DFT results

The Zr_Pb× defect in monoclinic Tl₂PbZrS₄ [C2/c, no. 15] (32-atom supercell) was studied in r2SCAN+rVV10 (remark: doubtful: the moment doesn't fit the electron count, so bands are partly filled on this k-mesh), where its net spin magnetisation per cell equals 1.889 Bohr magnetons and its max. atomic spin moment ms equals 0.554 Bohr magnetons. Rh5Sn7 [I4mm] was studied in HISS, where its density of states N(E) averaged over approximately EF ± 0.4 eV equals 0.289 states/eV per atom. Within HSE06 hybrid DFT, monoclinic ordered In₀.₃₇₅Ga₀.₆₂₅P₀.₂₅As₀.₇₅ [C2, no. 5] is found to have a calculated largest energy gap near the Fermi level of 0.891 eV and a calculated electronic gap between occupied and empty levels of 0.891 eV. Within optPBE-vdW, tetragonal WPt₈(001) [I4/mmm, no. 139] (d_slab = 5.8 Å) is found to have a work function φ of 5.6 eV. Within HSE06 hybrid DFT, the V_Ni× defect (6-fold site) in monoclinic La₂Ni₃Ga₂ [P2₁/m, no. 11] (28-atom supercell) is found to have a density of states N(E) averaged over approximately EF ± 0.4 eV of 0.465 states/eV per atom. The Zr_Sn defect in tetragonal Sn₆SiO₈ [I4̄m2, no. 119] (1 of 12 replaced) was studied in r2SCAN meta-GGA (remark: doubtful), where its calculated largest energy gap near the Fermi level equals 0.527 eV. Within HSE06 hybrid DFT, the Ru_Ir× defect in rhombohedral RuIr₃O₈ [R3̄, no. 148] (24-atom supercell) is found to have a density of states N(E) averaged over approximately EF ± 0.4 eV of 0.448 states/eV per atom. Within MVS, tetragonal CsCo₂S₂(101) [I4/mmm, no. 139] (d_slab = 10.7 Å) is found to have a density of states N(E) averaged over approximately EF ± 0.2 eV of 0.586 states/eV per atom, a DOS spin polarization near EF of -99.66 % and a max. atomic spin moment ms of 2.259 Bohr magnetons.